Calculated properties

With r2SCAN+D3(BJ)-ATM, we obtain for Cd substituting for Cu in AgCu2I4 [P-42m] (1 in 8) a mean density of states in a window of roughly ±0.4 eV centred on E_F of 0.679 states/eV per atom.
With r²SCAN, we obtain for a neutral S-on-Te antisite in MoVS3Te [P-6m2] (36-atom cell) a mean density of states in a window of roughly ±0.4 eV centred on E_F of 0.310 states/eV per atom, a DOS spin polarization near E_F of -25.84 %, a cell spin magnetic moment of 5.758 Bohr magnetons and a largest single-site spin moment (m_max) of 1.003 Bohr magnetons.
With GGA-PBEsol, we obtain for intermetallic Nb2WMo3 [Cmmm] a mean density of states in a window of roughly ±0.4 eV centred on E_F of 0.539 states/eV per atom.
With LDA, we obtain for Ta substituting for Cu in θ-Al2Cu [I4/mcm] (6.25% Ta) a mean density of states in a window of roughly ±0.4 eV centred on E_F of 0.361 states/eV per atom.
Calculations on intermetallic HfCu4Zn [F-43m] with r2SCAN+SOC yield a mean density of states in a window of roughly ±0.4 eV centred on E_F of 0.264 states/eV per atom.
With HSE, we obtain for intermetallic Zn7Al [P-6m2] a mean density of states in a window of roughly ±0.4 eV centred on E_F of 0.186 states/eV per atom.
With HSE, we obtain for a neutral tellurium vacancy (V(Te)) (6-fold site) in a sheet of ScTe3 (scandium telluride) (32-atom simulation cell) a mean density of states in a window of roughly ±0.4 eV centred on E_F of 0.192 states/eV per atom.
With HSE, we obtain for Ti substituting for Sc in Sc3Ir2CoSn3 [P-62m] (1 in 9) a mean density of states in a window of roughly ±0.4 eV centred on E_F of 0.216 states/eV per atom, a DOS spin polarization near E_F of -7.07 %, a cell spin magnetic moment of 1.646 Bohr magnetons and a largest single-site spin moment (m_max) of 1.158 Bohr magnetons.
With r2SCAN-L, we obtain for a neutral B interstitial in Y2NiSi3 [P6/mmm] (24-atom cell) a mean density of states in a window of roughly ±0.4 eV centred on E_F of 0.353 states/eV per atom.
With SOGGA, we obtain for a neutral copper vacancy (V(Cu)) in BaLaCuO4 (barium lanthanum copper oxide) [I4mm] (35-atom simulation cell) a mean density of states in a window of roughly ±0.4 eV centred on E_F of 0.311 states/eV per atom.
Calculations on intermetallic Ru2RhCo5 [P3m1] with r²SCAN yield a mean density of states in a window of roughly ±0.4 eV centred on E_F of 0.983 states/eV per atom, a DOS spin polarization near E_F of -22.04 % and a largest single-site spin moment (m_max) of 1.960 Bohr magnetons.
With GGA-PBEsol, we obtain for a neutral titanium vacancy (V(Ti)) (next to 8 Rh and 4 Ti) in intermetallic Ti5MnRh6 [P2/m] (24-atom simulation cell) a mean density of states in a window of roughly ±0.4 eV centred on E_F of 0.780 states/eV per atom, a DOS spin polarization near E_F of -7.68 %, a cell spin magnetic moment of 7.744 Bohr magnetons and a largest single-site spin moment (m_max) of 3.563 Bohr magnetons.